Computed values

1. the gas-phase dissociative ionization e⁻ + SnMe2 → SnMe⁺ + CH3 + 2 e⁻: PBE0-D3(BJ)//ωB97X-D3(BJ) (remark: not checked against measurements) thermochemical threshold at 0 K 9.08 eV
2. orthorhombic calcium platinum antimonide CaPtSb (Pnma, orthorhombic), r2SCAN cell and atomic positions, with c > a > b: HSE06 G/A (ballistic) across (001) 0.326 ×10¹⁵ S/m², G/A (ballistic) across (100) 0.335 ×10¹⁵ S/m², G/A (ballistic) across (010) 0.511 ×10¹⁵ S/m², G/A (ballistic) across (110) 0.461 ×10¹⁵ S/m², G/A (ballistic) across (101) 0.330 ×10¹⁵ S/m², G/A (ballistic) across (011) 0.473 ×10¹⁵ S/m²
3. amorphous In-Ga-O with In:Ga = 3:1, In atom (bonded to 6 O; 2.72 Å from the defect) at interstitial H (charge +1; as a hydroxyl; nearest metals In at 2.5 Å, In at 2.7 Å, In at 2.7 Å, Ga at 2.8 Å and Ga at 2.9 Å): r2SCAN (remark: such values missed their lab check, which had only other elements; a learned potential made the glass; includes a lasting rearrangement of the glass) nuclear quadrupole interaction constant C_Q(¹¹⁵In) 134 MHz, asymmetry parameter η of the electric field gradient tensor 0.61
4. aqueous-phase F⁻ attack that cleaves the Si–N bond of the SiN_x model cluster Si(OH)3-NH2, 2 additional explicit H₂O, etchant at 1 mol L⁻¹, alternative pathway (associative) rather than the lowest found: LC-ωPBE-D3(BJ)/SMD//B3LYP-D4 (remark: this method missed its lab check; ωB97M-V's Si-N barriers are far below those from measured etch rates) Δ‡G at 25 °C (greatest increase from the reactants or any preceding local minimum) 41.6 kJ/mol
5. fully passivated Si(100)-2×1 with one NH2 on each dimer atom along one side of the row and one H on each along the other, band of the wag of NH2 bonded to Hf and Si (one mode per cell) at the reacting site after the step N-H* + HfCl4 → N-HfCl3* + HCl, 1.2 nm² surface cell: rev-vdW-DF2 (remark: not checked against measurements; the product may have lower forms) IR intensity per cell with the field normal to the surface 16 km/mol
6. H-doped Σ5 (310)[001] symmetric tilt grain boundary of bcc Mo, lowest-energy interstitial site, one solute atom per 0.78 nm²: r2SCAN (remark: this method missed its lab check) segregation energy from interstitial solution in bulk molybdenum (negative when the solute is bound) -0.77 eV
7. tetragonal BaZn2Sn2 intermetallic (P4/nmm, tetragonal), crystal structure from r2SCAN: r²SCAN+SOC a-axis ρ₀λ figure of merit in the constant-mean-free-path approximation 17.6 ×10⁻¹⁶ Ω m², c-axis ρ₀λ figure of merit in the constant-mean-free-path approximation 136 ×10⁻¹⁶ Ω m², constant-mean-free-path ρλ (harmonic mean over the three principal axes) 24.8 ×10⁻¹⁶ Ω m²
8. cyclo[CH(SiH3)CHCHCHCH] on Si-terminated PtSi(011) (axes b < a < c): detailed balance with unit sticking on RPBE//rev-vdW-DF2 (remark: the same calculation in rev-vdW-DF2 missed its lab check on binding energies) log10(kd/s⁻¹) for desorption at 200 °C 9.1, log10(kd/s⁻¹) for desorption at 300 °C 10.7, log10(kd/s⁻¹) for desorption at 400 °C 11.8
9. cubic NiAl intermetallic (Pm-3m, cubic), fluorine in an interstitial position (F_i): r²SCAN + defect scattering theory (remark: not checked against measurements) residual resistivity per atomic percent in the dilute limit 8.48 μΩ cm per at.%
10. gas-phase oxidative addition NbCp(CO)3 + HCl → NbHCpCl(CO)3: PW6B95-D3(BJ)//ωB97X-D3(BJ) (remark: the same calculation in ωB97M-V missed its lab check on transition metals' reaction enthalpies) heat of reaction ΔH at 298 K -160.5 kJ/mol
11. a-InGaZnO4 at a low density of 5.53 g/cm³, Zn atom (neighbours O at 1.92, 1.99 and 2.06 Å; H at 1.66 Å; nearest metal Zn at 3.21 Å; 1.66 Å from the defect) at an O vacancy holding one H (charge -1; as H on metal; the missing O was bonded to 1 In, 1 Ga and 2 Zn; nearest metals Zn at 1.9 Å, Ga at 1.9 Å, In at 2.3 Å, Zn at 2.4 Å and Ga at 3.5 Å): r²SCAN ΔSCF (remark: not checked against measurements; a learned potential made the glass; it may ionize in a larger cell; metals trap two of the electrons, and in HSE06 such forms are almost never as stable as charge +1; without the cell's charged background, about 0.2 eV higher per unit of positive charge) Zn 2p BE shift vs. mean Zn BE of the defect-free film -0.10 eV
12. cubic indium aluminum arsenide In3AlAs4 (P-43m, cubic), hafnium-on-aluminum substitution (Hf_Al), ordered phase of the alloy: DD-RSH-CAM (remark: this method missed its lab check) q_max (stable charge states) 1 e, lower end of the stable charge-state range 0.00 e
13. m-HfO2, titanium–vacancy defect pair (Ti_Hf–V_O), charge state +1, total spin 1/2, O site with CN = 3 (avg. O–Hf 2.08 Å), point group ≈ C1: HSE06 total hafnium spin population 0.03 electrons, total oxygen spin population 0.09 electrons, total titanium spin population 0.88 electrons
14. diffusion of the pair of substitutional Cr and a vacancy on Al sites along the (01-12) twin boundary in corundum Al2O3, q = -3: PBEsol (remark: not checked against measurements; no finite-size charge correction) migration energy along [2-1-10] 1.52 eV, migration energy along [01-1-1] 2.16 eV, minimum migration barrier over directions, relative to the bulk value -1.39 eV
15. one H trapped in an O vacancy in amorphous In2O3, H bound to a pair of In atoms at distances of 1.88 and 1.93 Å, q = +1, no O closer to H than the one at 2.67 Å: r2SCAN (remark: a learned potential made the glass; this method's wavenumbers just missed their lab check) highest hydrogen mode frequency, harmonic 1526 cm^-1, q_Bader(H) -0.48 e
16. a 3-atom Ir cluster on Ru(0001), with a quarter layer of O in hcp hollows (2×2), lowest form found, including any reaction with the surface: RPBE (remark: the same calculation in r2SCAN+rVV10 missed its lab check; it reacts with the surface, and a lower structure may well be missing) Eb/n relative to isolated adatoms (positive = attractive) 1.18 eV, E_f/atom, referenced to the bulk metal 1.16 eV, Eb = (E_slab + n E_atom − E_cluster/slab)/n 5.37 eV
17. SiCl2I2* ⟶ SiClI2* + Cl* at the Ni-terminated (100) facet of δ-phase Ni2Si (lattice constants b < a < c): RPBE//rev-vdW-DF2 (remark: the saddle is mainly another motion than the bond's breaking) activation barrier relative to the adsorbed reactant 0.42 eV, saddle-point energy with respect to the gaseous reactant -0.09 eV
18. atomic Cl on GaN(0001) with NH2 on 75% and NH3 on 25% of the top Ga atoms, 0.95/nm² coverage: RPBE-D3//r²SCAN+rVV10 (remark: not checked against measurements; the slab has an unscreened polarization field) E_slab+ads − E_slab − E_ads,free -1.29 eV, adsorption energy using one-half the total energy of free Cl2 as the zero 0.01 eV
19. OH-terminated α-cristobalite SiO2(101) bearing 4.9 single Si–OH groups per square nanometer, C atom (bonded to 3 H and N; one of 6 alike) of intact adsorbed Ga(NMe2)3, adsorption density 0.61 nm⁻²: r²SCAN ΔSCF on r²SCAN+rVV10 geometries (remark: not checked against measurements; at best metastable, as a reacted form is lower) core-level C 1s binding-energy shift (relative to C bonded to 3 H and N in gaseous Ga(NMe2)3) 0.21 eV, initial-state part of the C 1s shift (relative to C bonded to 3 H and N in gaseous Ga(NMe2)3) 0.70 eV, final-state (screening) part of the C 1s shift (relative to C bonded to 3 H and N in gaseous Ga(NMe2)3) -0.49 eV
20. monoclinic gallium aluminum nitride GaAl7N8 (Cm, monoclinic), germanium-on-gallium substitution (Ge_Ga), ordered structure, atoms exchanged with the bulk elements: r²SCAN with HSE06 band edges (remark: not checked against measurements) E_form (EF at midgap) 0.90 eV, energetically most favorable charge state, Fermi level halfway between VBM and CBM 1 e
21. Mg–Rh pair (neutral atoms, isolated), state: lowest found, energy reference: free atoms: scalar-relativistic MP2 (remark: not checked against measurements) interaction energy ΔE_int at 1.1 Å 56.12 eV, interaction energy ΔE_int at 1.2 Å 35.13 eV, interaction energy ΔE_int at 1.3 Å 22.05 eV, interaction energy ΔE_int at 1.4 Å 13.81 eV, interaction energy ΔE_int at 1.5 Å 8.562 eV, interaction energy ΔE_int at 1.6 Å 4.892 eV
22. the gas-phase dissociative electron attachment e⁻ + LaCl3(NCMe) → LaCl3⁻ + MeCN, NCMe: acetonitrile: r²SCAN-D4//ωB97X-D3(BJ) (remark: not checked against measurements) thermochemical threshold at 0 K -0.37 eV
23. CH2C(O)CCO adsorbed on the Ir(211) surface: RPBE//rev-vdW-DF2 (remark: the same calculation in rev-vdW-DF2 missed its lab check) ΔEf (vs. CH4(g), H2O(g), H2(g)) 6.42 eV
24. a-Si3N4 surface at coverages of 4.3 nm⁻² for NH2 and 4.3 nm⁻² for NH, etch step (*N)3SiF + H2O(g) → (*N)2SiF(OH) + *NH (H2O breaking the Si-N back bond), Si site with initial bond lengths Si-F 1.61 Å and Si-N 1.74, 1.74, 1.75 Å, breaking the 1.74 Å bond, 1.16 nm² cell: transition-state theory on r²SCAN+rVV10 (remark: this method missed its lab check on barriers; a lower path may exist; its edge-sharing tetrahedra may be unusually reactive; one patch of a glass that a learned potential made; one site of one small amorphous model; the surface is metastable, as it has a lower form) base-10 logarithm of the reaction rate in s⁻¹ per unoccupied site, starting from the gaseous reactant at 1 Torr and 25 °C -23.3, base-10 logarithm of the reaction rate in s⁻¹ per unoccupied site, starting from the gaseous reactant at 1 Torr and 250 °C -12.5, base-10 logarithm of the reaction rate in s⁻¹ per unoccupied site, starting from the gaseous reactant at 1 Torr and 600 °C -6.6, decadic logarithm of the barrier-crossing rate constant in s⁻¹ from the adsorbed state at 25 °C -23.0, decadic logarithm of the barrier-crossing rate constant in s⁻¹ from the adsorbed state at 250 °C -8.1, decadic logarithm of the barrier-crossing rate constant in s⁻¹ from the adsorbed state at 600 °C -0.2